Calculated properties

Crystal & Space group & Case & Method & Result \\
\hline
Ti2CdPb & I4/mmm & neutral Ti-on-Cd antisite, 32-atom cell & PBE & mean outward relaxation of the nearest neighbours around the defect -0.062 Å; maximum atomic displacement in the host lattice 0.103 Å \\
Al2Cu & C2/m & - & PBEsol & density of states within about 0.2 eV of the Fermi energy 0.285 states/eV per atom \\
ReSb4 & P-1 & - & r²SCAN & density of states within about 0.4 eV of the Fermi energy 0.290 states/eV per atom \\
hexagonal WC & P-6m2 & O substituting for C, 1 in 18 & r²SCAN & density of states within about 0.4 eV of the Fermi energy 0.098 states/eV per atom \\
InAlPSb & R3m & (11-20) surface, 10.7 Å film & PBEsol+D3(BJ) & VBM depth below vacuum 4.9 eV \\
tungsten dioxide & R3m & two-dimensional (2D) nanosheet, 1-layer & HSE06@PBE & VBM depth below vacuum 6.8 eV \\
NaAg2 & P6/mmm & Cu on the Ag site, 1 of 18 replaced & PET-OMat-S (machine-learned potential) & substitution energy E_sub 0.5 eV \\
Zn3S2Se & P3m1 & - & LDA & calculated widest DOS gap near the Fermi level EF 1.363 eV; calculated highest occupied to lowest unoccupied eigenvalue gap 1.363 eV \\